Calculated properties

Formula & System & Functional & Remark & Result \\
\hline
amorphous In-Ga-Zn-O (In:Ga:Zn = 2:3:1) & O atom (bonded to 3 In and 1 Ga; to 2 In and 1 Ga without the defect; 3.76 Å from the defect) at interstitial H (charge -1; as a hydroxyl; nearest metals Ga at 2.3 Å, Zn at 2.5 Å, In at 2.6 Å, Ga at 3.1 Å and In at 3.1 Å) & HSE06 on r²SCAN geometries & such values missed their lab check; a learned potential made the glass; metals trap two of the electrons, and in HSE06 such forms are almost never as stable as charge +1; includes a lasting rearrangement of the glass & oxygen-17 quadrupolar coupling C_Q 2.98 MHz \\
amorphous In-Ga-Zn-O (In:Ga:Zn = 2:1:3) & O atom (bonded to 1 In and 3 Zn; 3.89 Å from the defect) at interstitial H (charge +1; as a hydroxyl; nearest metals Ga at 2.2 Å, Zn at 2.4 Å, Zn at 2.6 Å, Ga at 2.9 Å and In at 2.9 Å) & LAK on r²SCAN geometries & such values missed their lab check; a learned potential made the glass & oxygen-17 quadrupolar coupling C_Q -1.78 MHz \\
amorphous oxide of In and Ga in the atomic ratio 1:1 & O atom (bonded to 2 In and 1 Ga; 3.10 Å from the defect) at an O vacancy (charge 0; the missing O was bonded to 3 In and 1 Ga; nearest metals Ga at 1.5 Å, In at 2.0 Å, In at 2.4 Å, In at 2.5 Å and Ga at 3.5 Å) & LAK on r²SCAN geometries & such values missed their lab check; a learned potential made the glass & oxygen-17 quadrupolar coupling C_Q 4.18 MHz \\
amorphous In-Ga-Zn-O (In:Ga:Zn = 1:3:6) & O atom (bonded to 1 Ga and 3 Zn; 3.20 Å from the defect) at an O vacancy with one H 3.6 Å away (charge -1; as H on metal; the missing O was bonded to 4 Zn; the metals nearest to the vacant site are Zn at 1.6 Å, In at 1.6 Å, Zn at 1.9 Å, Zn at 3.3 Å and Zn at 3.5 Å) & LAK on r²SCAN geometries & such values missed their lab check; a learned potential made the glass; metals trap two of the electrons, and in HSE06 such forms are almost never as stable as charge +1 & oxygen-17 quadrupolar coupling C_Q 3.25 MHz \\
amorphous oxide of In and Zn in the atomic ratio 1:3 & O atom (bonded to 1 In and 3 Zn; 3.09 Å from the defect) at an O vacancy (charge +2; the missing O was bonded to 1 In and 3 Zn; nearest metals Zn at 2.3 Å, In at 2.3 Å, Zn at 2.6 Å, Zn at 2.7 Å and Zn at 2.7 Å) & HSE06 on r²SCAN geometries & such values missed their lab check; a learned potential made the glass & oxygen-17 quadrupolar coupling C_Q 2.08 MHz \\
amorphous In-Ga oxide (In:Ga = 1:2) & O atom (bonded to 1 In and 2 Ga; 2.91 Å from the defect) at an O vacancy (charge 0; the missing O was bonded to 3 Ga; nearest metals Ga at 1.6 Å, Ga at 1.7 Å, Ga at 2.3 Å, Ga at 2.9 Å and Ga at 3.1 Å) & LAK on r²SCAN geometries & such values missed their lab check; a learned potential made the glass & oxygen-17 quadrupolar coupling C_Q 5.51 MHz \\
amorphous oxide of In and Zn in the atomic ratio 2:1 & O atom (bonded to 2 In and 2 Zn; 3.27 Å from the defect) at an O vacancy (charge 0; the missing O was bonded to 3 In; nearest metals In at 1.6 Å, In at 2.0 Å, In at 2.4 Å, Zn at 3.1 Å and In at 3.5 Å) & LAK on r²SCAN geometries & such values missed their lab check; a learned potential made the glass & oxygen-17 quadrupolar coupling C_Q -1.49 MHz \\
amorphous oxide of Ga and Zn in the atomic ratio 2:1 & O atom (bonded to 2 Ga and 1 Zn; 3.82 Å from the defect) at an O vacancy holding one H (charge -1; as H on metal; the missing O was bonded to 3 Ga; nearest metals Ga at 1.7 Å, Ga at 1.8 Å, Ga at 2.2 Å, Zn at 2.9 Å and Ga at 3.1 Å) & r²SCAN & such values missed their lab check; a learned potential made the glass; metals trap two of the electrons & oxygen-17 quadrupolar coupling C_Q 5.29 MHz; quadrupolar asymmetry 0.67 \\
amorphous oxide of In and Ga in the atomic ratio 1:5 & O atom (bonded to 3 Ga at 1.86 to 2.24 Å), defect-free, quenched sample 8 & r²SCAN & such values missed their lab check; a learned potential made the glass & oxygen-17 quadrupolar coupling C_Q 5.84 MHz; quadrupolar asymmetry 0.52 \\
amorphous oxide of In and Zn in the atomic ratio 1:5 & O atom (of a hydroxyl; neighbours Zn at 1.99 Å (which has 5 O), Zn at 2.03 Å (4 O), In at 2.57 Å (4 O); H at 0.994 Å; 0.99 Å from the defect) at interstitial H (charge -1; as a hydroxyl; nearest metals Zn at 2.4 Å, Zn at 2.4 Å, Zn at 2.7 Å, Zn at 2.7 Å and Zn at 3.0 Å) & r²SCAN & such values missed their lab check; a learned potential made the glass; it may ionize in a larger cell; metals trap two of the electrons, and in HSE06 such forms are almost never as stable as charge +1; includes a lasting rearrangement of the glass; the sign means little, as η is near 1 & oxygen-17 quadrupolar coupling C_Q -3.88 MHz; quadrupolar asymmetry 0.95 \\
amorphous In-Ga-Zn-O (In:Ga:Zn = 3:1:1) & O atom (bonded to 1 In, 1 Ga and 1 Zn; to 2 In, 1 Ga and 1 Zn without the defect; 3.07 Å from the defect) at an O vacancy with one H 2.7 Å away (charge -1; as H on metal; the missing O was bonded to 2 In and 1 Ga; the metals nearest to the vacant site are In at 1.5 Å, Ga at 1.7 Å, In at 2.9 Å, Zn at 3.2 Å and In at 3.3 Å) & HSE06 on r²SCAN geometries & such values missed their lab check; a learned potential made the glass; metals trap two of the electrons, and in HSE06 such forms are almost never as stable as charge +1; includes a lasting rearrangement of the glass & oxygen-17 quadrupolar coupling C_Q 6.07 MHz \\
amorphous InGaZnO₄ & O atom (bonded to 1 In and 2 Ga; 2.67 Å from the defect) at an O vacancy (charge +2; the missing O was bonded to 2 In and 2 Ga; nearest metals In at 2.2 Å, Ga at 2.3 Å, Ga at 2.4 Å, In at 2.7 Å and Ga at 3.3 Å) & HSE06 on r²SCAN geometries & such values missed their lab check; a learned potential made the glass & oxygen-17 quadrupolar coupling C_Q -4.86 MHz \\
amorphous In2O3 & O atom (bonded to 4 In; 3.50 Å from the defect) at interstitial H (charge +1; as a hydroxyl; nearest metals In at 2.7 Å, In at 2.7 Å, In at 2.7 Å, In at 3.2 Å and In at 3.8 Å) & LAK on r²SCAN geometries & such values missed their lab check; a learned potential made the glass; the structure isn't a minimum in HSE06 & oxygen-17 quadrupolar coupling C_Q 2.01 MHz \\
amorphous oxide of In and Ga in the atomic ratio 3:1 & O atom (bonded to 1 In and 2 Ga at 1.84 to 2.12 Å), defect-free, quenched sample 8 & HSE06 on r²SCAN geometries & such values missed their lab check; a learned potential made the glass & oxygen-17 quadrupolar coupling C_Q -5.73 MHz \\
amorphous In-Ga-Zn-O (In:Ga:Zn = 1:2:1) & O atom (bonded to 3 In at 2.04 to 2.07 Å), defect-free, quenched sample 8 & r²SCAN & such values missed their lab check; a learned potential made the glass & oxygen-17 quadrupolar coupling C_Q 3.78 MHz; quadrupolar asymmetry 0.14 \\
amorphous oxide of Ga and Zn in the atomic ratio 5:1 & O atom (bonded to 2 Ga and 1 Zn; 2.99 Å from the defect) at an O vacancy holding one H (charge +1; as H on metal; the missing O was bonded to 3 Ga; nearest metals Ga at 1.8 Å, Ga at 2.1 Å, Ga at 2.9 Å, Ga at 3.1 Å and Ga at 3.7 Å) & HSE06 on r²SCAN geometries & such values missed their lab check; a learned potential made the glass; includes a lasting rearrangement of the glass & oxygen-17 quadrupolar coupling C_Q 4.88 MHz \\
amorphous In-Ga-Zn oxide (In:Ga:Zn = 10:1:1) & O atom (bonded to 3 In and 1 Zn; 3.06 Å from the defect) at interstitial H (charge +1; as a hydroxyl; nearest metals In at 2.8 Å, In at 2.9 Å, In at 2.9 Å, In at 3.0 Å and In at 3.0 Å) & LAK on r²SCAN geometries & such values missed their lab check; a learned potential made the glass; includes a lasting rearrangement of the glass; the sign means little, as η is near 1 & oxygen-17 quadrupolar coupling C_Q -2.63 MHz \\
amorphous oxide of Ga and Zn in the atomic ratio 1:2 & O atom (bonded to 1 Ga and 3 Zn; 3.39 Å from the defect) at interstitial H (charge -1; as a hydroxyl; nearest metals Zn at 2.4 Å, Zn at 2.5 Å, Zn at 2.6 Å, Zn at 2.6 Å and Ga at 3.2 Å) & HSE06 on r²SCAN geometries & such values missed their lab check; a learned potential made the glass; metals trap two of the electrons, and in HSE06 such forms are almost never as stable as charge +1; includes a lasting rearrangement of the glass; the sign means little, as η is near 1 & oxygen-17 quadrupolar coupling C_Q -1.95 MHz \\
amorphous oxide of In and Zn in the atomic ratio 1:2 & O atom (bonded to 1 In and 3 Zn at 1.96 to 2.16 Å), defect-free, quenched sample 4 & r²SCAN & such values missed their lab check; a learned potential made the glass & oxygen-17 quadrupolar coupling C_Q -1.68 MHz; quadrupolar asymmetry 0.50 \\
amorphous In-Ga-Zn-O (In:Ga:Zn = 1:3:2) & O atom (bonded to 2 Ga and 2 Zn; to 1 Ga and 2 Zn without the defect; 2.39 Å from the defect) at an O vacancy holding two H (charge 0; as two H on metals; the missing O was bonded to 1 Ga and 3 Zn; nearest metals Zn at 1.7 Å, Zn at 2.0 Å, Ga at 2.3 Å, Zn at 2.9 Å and Ga at 3.2 Å) & r²SCAN & such values missed their lab check; a learned potential made the glass & oxygen-17 quadrupolar coupling C_Q -1.40 MHz; quadrupolar asymmetry 0.33 \\
amorphous In-Ga-Zn-O (In:Ga:Zn = 4:1:1) & O atom (bonded to 4 In; 3.70 Å from the defect) at interstitial H (charge -1; as a hydroxyl; nearest metals In at 2.5 Å, In at 2.7 Å, In at 2.8 Å, In at 3.2 Å and In at 3.3 Å) & r²SCAN & such values missed their lab check; a learned potential made the glass; metals trap two of the electrons, and in HSE06 such forms are almost never as stable as charge +1; includes a lasting rearrangement of the glass & oxygen-17 quadrupolar coupling C_Q 1.73 MHz; quadrupolar asymmetry 0.28 \\
amorphous In-Ga-Zn-O (In:Ga:Zn = 3:2:1) & O atom (bonded to 3 In and 1 Ga; 3.19 Å from the defect) at interstitial H (charge -1; as a hydroxyl; nearest metals Ga at 2.4 Å, In at 2.7 Å, Ga at 2.8 Å, Ga at 3.0 Å and Ga at 3.0 Å) & r²SCAN & such values missed their lab check; a learned potential made the glass; metals trap two of the electrons, and in HSE06 such forms are almost never as stable as charge +1 & oxygen-17 quadrupolar coupling C_Q 1.14 MHz; quadrupolar asymmetry 0.88 \\
amorphous oxide of In and Zn in the atomic ratio 5:1 & O atom (bonded to 4 In at 2.08 to 2.53 Å), defect-free, quenched sample 6 & HSE06 on r²SCAN geometries & such values missed their lab check; a learned potential made the glass & oxygen-17 quadrupolar coupling C_Q 3.39 MHz \\
amorphous In-Ga-Zn-O (In:Ga:Zn = 2:1:2) & O atom (bonded to 3 In; 3.52 Å from the defect) at an O vacancy (charge 0; the missing O was bonded to 2 In and 1 Ga; nearest metals In at 1.5 Å, In at 2.0 Å, Ga at 2.1 Å, Ga at 3.2 Å and Zn at 3.4 Å) & r²SCAN & such values missed their lab check; a learned potential made the glass & oxygen-17 quadrupolar coupling C_Q 4.36 MHz; quadrupolar asymmetry 0.24 \\